AlInCu2SeS3 in P1, (010) face / r²SCAN / surface energy γ: 0.5 J m-2
Cd2Pd6H in Fm-3m, (111) face / r²SCAN / surface energy γ: 1.2 J m-2
As2SeS2 in R-3m, (11-26) face / r2SCAN+rVV10 (remark: perhaps lowered by a distortion) / surface energy γ: 0.2 J m-2
BeGeN2 in Pna21, (320) surface / r2SCAN+U (remark: may be polar) / surface energy γ: 2.4 J m-2
Mo4Ta in I4/m, (211) face / r²SCAN / surface energy γ: 3.0 J m-2
beta-HfSrS3, (100) face / r2SCAN+rVV10 / surface energy γ: 0.8 J m-2
NbTiCaSrO6 in F-43m, (100) face / r²SCAN / surface energy γ: 1.2 J m-2
Al6CoGe2 in P-62m, (10-11) face, spin polarisation off / r²SCAN / surface energy γ: 1.0 J m-2
BaInSb in Pnma, (101) surface / r2SCAN+rVV10 / surface energy γ: 0.7 J m-2
CdAg2GeS4 in I-42m, (001) face / r²SCAN (remark: may be polar) / surface energy γ: 1.1 J m-2
BaSrMgWO6 in F-43m, (100) surface / r²SCAN / surface energy γ: 1.3 J m-2
Sn5SbTe4 in I4/mmm, (110) surface / r²SCAN / surface energy γ: 0.2 J m-2
IrNiZr in Imma, (031) face, spin polarisation off / r²SCAN / surface energy γ: 2.3 J m-2
Ba3Ca3Sb2N2 in P63/mmc, (10-10) surface / r2SCAN+rVV10 / surface energy γ: 0.8 J m-2